First-principles data

Task: estimate the EV93 result for P substituting for Ge (site 4 of 8) in Sn3Si5Ge8 (space group R3m) (4.17% P).
Answer: near-Fermi-level density of states (DOS, window half-width ≈ 0.4 eV) 0.136 states/eV per atom